Calculated properties

When TaRh₃ (space group P6₃/mmc) is calculated with LDA (remark: doubtful: it includes the strain energy of another functional's geometry), the ΔHf is -0.59 eV per atom.
When C7H6N4S (space group P-1) is calculated with r2SCAN+D4, the computed smallest direct gap is 2.230 eV.